Computed values

Q: What does r²SCAN give for AsMo2ReTe3 (space group P-1)?
A: The shear modulus is 20 GPa and the Young's modulus is 52 GPa.